Simulation summary

Within r²SCAN+U, Gd2FeSbO7 in Imma is found to have a V/N of 12.5 Å^3/atom. Within r2SCAN, Ti10Si3As3 in P-62m is found to have an absorptive part ε2 of the interband dielectric function averaged from 800 to 2500 nm of 37. Ca2Cu4InSn3 in P-4m2 was studied in r2SCAN, where its Re εr at 633 nm wavelength equals -5.9 and its ε″(633 nm) equals 15. Within r2SCAN, HfZr₃C₂ in P-3m1 is found to have a resistivity–mean free path product along the worst axis of 30.0 ×10⁻¹⁶ Ω m². Within r2SCAN, Ta2Nb in P-3m1 is found to have a CIELAB lightness L* of 73, an a* (CIELAB colour) of 6, a b* of -1 and a CIELAB chroma of 6. Fe₆CN in R-3 was studied in r2SCAN, where its absorption cross section per unit volume of a small sphere in water from 400 to 700 nm equals 14 μm²/μm³ and its absorption cross section per unit volume of a small sphere in water from 700 to 1350 nm equals 5.1 μm²/μm³. Within r²SCAN + spin-orbit coupling, Tl₃AsS₃ in R3m is found to have a r2SCAN gap with SOC of 1.13 eV. Within r2SCAN, YCo2Ge2 in P4/nmm is found to have a formation energy from the elements of -0.48 eV per atom.